Calculated properties

1. formation of Ir(1,5-COD)* and cyclo[C(CH₂)CHCHCHCH]* from Ir(cyclo[C(CH₂)CHCHCHCH])(1,5-COD)* on Ir(100), cod: 1,5-cyclooctadiene: rev-vdW-DF2 length of the breaking Ir-C bond in the transition state 2.79 Å, ν_imag of the transition state (magnitude, slab frozen) 139 cm^-1, Bader charge on the adsorbate in the transition state (net) 0.03 e, ZPE(TS) − ZPE(reactant state) 0.05 eV